Computed values

[SG4] D024 ZrPt3 (0001) (P6_3/mmc), 16.2 Å film (remark: doubtful: it includes the strain energy of another functional's geometry): surface energy σ = 2.2 J/m²
[AM05] Co2Pt3Cu (101) (P4/mmm), 7.8 Å film (remark: doubtful: it includes the strain energy of another functional's geometry): surface energy σ = 2.5 J/m²
[vdW-DF2] ScTiNi (Pnma), (001) surface, 14.7 Å film (remark: doubtful: it includes the strain energy of another functional's geometry): surface energy σ = 1.5 J/m²
[r²SCAN] WAl (P4/nmm), (100) surface, 13.0 Å film: surface energy σ = 2.9 J/m²